First-principles data

When Co$_{4}$PtNi$_{4}$ (I4/mmm) is calculated with DFT (PBEsol), the bulk modulus B is 241 GPa.

We ran SevenNet-0 (machine-learned potential) on CsRbNaYCl$_{6}$ (F$\bar{4}$3m) and found that its bulk modulus B is 18 GPa.

When ordered Cs$_{0.5}$K$_{0.5}$O$_{4}$Br (R$\bar{3}$m) is calculated with SevenNet-l3i5 (machine-learned potential), the bulk modulus B is 13 GPa.

We ran PET-OMAD-S (machine-learned potential) on Na$_{2}$CdCl$_{4}$ (Cmmm) and found that its bulk modulus B is 18 GPa.

When FePtPdNi (I$\bar{4}$m2) is calculated with PET-OMat-S (machine-learned potential), the bulk modulus B is 155 GPa.

We ran SevenNet-0 (machine-learned potential) on Ba2ThCu2Se5 (C2/m) and found that its bulk modulus B is 37 GPa.

We ran SevenNet-0 (machine-learned potential) on ordered Mg$_{0.5}$Zn$_{0.5}$GaAlO$_{4}$ (Imm2) and found that its bulk modulus B is 172 GPa.

We ran PET-OMat-S (machine-learned potential) on YInSe$_{2}$ (R3m) and found that its bulk modulus B is 36 GPa.

When Pd$_{4}$Ni$_{2}$Ge$_{2}$Si (Amm2) is calculated with DFT (PBEsol), the bulk modulus B is 192 GPa.

We ran PET-OMAD-S+D3(BJ) (machine-learned potential) on CuAg$_{3}$Cd$_{2}$Si$_{2}$S$_{4}$Te$_{4}$ (C2) and found that its bulk modulus B is 60 GPa.

When K2C4N4IBr (C2/m) is calculated with DFT (PBEsol), the bulk modulus B is 10 GPa.

We ran MACE-MPA-0 (machine-learned potential) on NbNi4Al5 (P4/mmm) and found that its bulk modulus B is 172 GPa.

We ran MACE-MPA-0 (machine-learned potential) on Zr$_{3}$VIn$_{2}$C$_{2}$ (P3m1) and found that its bulk modulus B is 130 GPa.

We ran PET-OMAD-S (machine-learned potential) on CaRhBi (Pnma) and found that its bulk modulus B is 74 GPa.

We ran GAM on ordered Cd$_{0.25}$Hg$_{0.25}$Zn$_{0.5}$Te$_{0.25}$Se$_{0.75}$ (Pm) and found that its bulk modulus B is 36 GPa.

When SrTeO$_{4}$ (C2/c) is calculated with SevenNet-0 (machine-learned potential), the bulk modulus B is 65 GPa.